CaLaPd2Ge4 in Amm2
functional: r2SCAN
states at the Fermi level: 0.38 per eV per atom

Y2TaPd9 in P4/mmm
functional: r2SCAN
electrons per atom (filled shells, Y 4d): 2.0
band centre from the Fermi level (filled shells, Y 4d): -2.95 eV
electrons per atom (filled shells, Ta 5d): 3.6
band centre from the Fermi level (filled shells, Ta 5d): -3.57 eV
electrons per atom (filled shells, Pd 4d): 9.3
band centre from the Fermi level (filled shells, Pd 4d): -3.13 eV

SmIrGe2 in Immm
functional: r2SCAN
elastic constant (C11): 217 GPa
elastic constant (C12): 63.4 GPa
elastic constant (C13): 103 GPa
elastic constant (C22): 263 GPa
elastic constant (C23): 78.6 GPa
elastic constant (C33): 203 GPa

LaAuTeS in R-3m
functional: r2SCAN+rVV10
bulk modulus: 47 GPa

Ba4GeP in I4_1/amd
functional: r2SCAN
formation energy: -0.83 eV per atom

NaCaZnScSi4O12 in C2
functional: r2SCAN
electrons per atom (filled shells, Zn 3d): 10
band centre from the valence band top (filled shells, Zn 3d): -3.58 eV
electrons per atom (filled shells, Sc 3d): 1.2
band centre from the valence band top (filled shells, Sc 3d): -3.08 eV
electrons per atom (filled shells, Si 3p): 0.9
band centre from the valence band top (filled shells, Si 3p): -4.57 eV

C14H18ClNO3 in P-1
functional: r2SCAN + spin-orbit coupling
r2SCAN gap with the coupling: 2.61 eV

Ba2Zn7Ga in P-4m2
functional: r2SCAN
density: 6.06 g/cm³

YZrZn3 in Cmcm
functional: r2SCAN
bulk modulus: 89 GPa

Sr2MgCu in Amm2
functional: r2SCAN
mean Bader basin volume (Sr): 26.5 Å³
mean Bader basin volume (Mg): 34.5 Å³
mean Bader basin volume (Cu): 48.0 Å³

Na2TcF6 in P-3m1
functional: r2SCAN
field gradient Vzz (Na): -0.38 ×10²¹ V/m²
field gradient's asymmetry (Na): 0.00
quadrupole coupling size (Na): 0.949 MHz
highest NQR line (Na): 0.475 MHz
field gradient Vzz (Tc): 2.37 ×10²¹ V/m²
field gradient's asymmetry (Tc): 0.00

VMnIr6 in P-6m2
functional: r2SCAN
volume: 13.8 Å³ per atom

K4CoMo4O15 in P-1
functional: r2SCAN+U
bulk modulus: 42 GPa

YZn9In2 in R-3m
functional: r2SCAN
nearest neighbours (Zn–Zn): 2.54 Å
nearest neighbours (Zn–In): 3.00 Å
nearest neighbours (Y–Zn): 3.09 Å

Sr2Ti2As2OF2 in I4/mmm
functional: r2SCAN
largest spin moment within a sphere: 0.46 μB

Hf2ZrCo in Pnma
functional: r2SCAN
nearest neighbours (Hf–Co): 2.53 Å
nearest neighbours (Zr–Co): 2.53 Å